Simulation summary

ωB97X-D3(BJ) gives gaseous YBr (name: yttrium monobromide) a distance between Y and Br of 2.525 Å.